wurtzite gallium nitride, (Sc_Ga–Nᵢ) defect complex, charge +2, spin 1/2, about Cs symmetry, nucleus: Ga with 4 N at 1.91 to 2.01 Å, 4.54 Å from the atom with the most spin, mean of 2 alike by PBEsol on HSE06 geometries (remark: the isotropic part lacks core polarization) → gallium-69 contact hyperfine constant 12.0 MHz, ⁶⁹Ga anisotropic hyperfine parameter b (A∥ = a + 2b) 1.52 MHz